DFT results

The neutral Ta vacancy (site 2 of 3) in Ta-Nb-Pd compound Ta5Nb6Pd (Immm) (24-atom cell) was studied in vdW-DF-cx, where its average DOS within approximately ±0.4 eV of the Fermi level equals 1.071 states/eV per atom.
the (11-20) Sn2AsTe surface (R-3m) (8.4 Å film) was studied in v2-sregTM, where its average DOS within approximately ±0.2 eV of the Fermi level equals 0.329 states/eV per atom.
Within PBEsol, the Mg-Al-Pd-Cu compound Mg19AlPd8Cu4 (Cm) is found to have an average DOS within approximately ±0.4 eV of the Fermi level of 0.337 states/eV per atom.
Within LDA, a (10-10)-oriented surface of Sr3P2 (strontium phosphide) (P-3m1) (17.6 Å film) is found to have a calculated band-gap energy of 0.0 eV.
Within r²SCAN, the Mn-Rh-Co-Zn compound MnRhCoZn (F-43m) (remark: doubtful) is found to have a compression modulus of 134 GPa.
Within PBEsol, a neutral Rh interstitial in HgRhF6 (R-3) (32-atom cell, from the pure elements) is found to have a formation enthalpy of 0.0 eV.
Within PBEsol, the V-Cr-Mn compound VCr2Mn3 (P4/mmm) is found to have an average DOS within approximately ±0.4 eV of the Fermi level of 1.352 states/eV per atom.
Within AM05, Al4N2AsP (Cc) is found to have an average DOS within approximately ±0.4 eV of the Fermi level of 0.070 states/eV per atom.
Within HISS, the (100) surface of TaSiP (P4/nmm) (8.5 Å film) is found to have an average DOS within approximately ±0.2 eV of the Fermi level of 0.306 states/eV per atom.
A neutral Zn vacancy (site 4 of 4) in Mg4Zn4S7Se (Pm) (32-atom cell, from the pure elements) was studied in SCAN+rVV10 (remark: doubtful: it includes the strain energy of another functional's geometry), where its formation enthalpy equals 4.2 eV.
A Se-for-B substitution in YB6 (yttrium boride) (Pm-3m) (1 in 24) was studied in LDA (remark: doubtful: it includes the strain energy of another functional's geometry), where its substitution energy E_sub equals 3.7 eV.
A Pb-for-As substitution in BaScAs (barium scandium arsenide) (P4/nmm) (1 in 8) was studied in r²SCAN, where its substitution energy E_sub equals 2.0 eV.
A (010)-oriented surface of Ca2MnO4 (calcium manganese oxide) (Pbam) (9.2 Å film) was studied in r²SCAN, where its electron affinity (EA) equals 2.9 eV.
Within SevenNet-0 (machine-learned potential), the neutral Ag vacancy in Mg-Y-Ag compound Mg8YAg4 (C2/m) (26-atom cell, from the pure elements) is found to have a formation enthalpy of 1.0 eV.
Within PET-OMAD-S (machine-learned potential), Ta substituting for W in ScWF6 (Fm-3m) (1 in 4) is found to have a substitution energy E_sub of -3.2 eV.
Within r2SCAN+SOC, Mo3VSe7Te (Cm) is found to have an average DOS within approximately ±0.4 eV of the Fermi level of 0.404 states/eV per atom.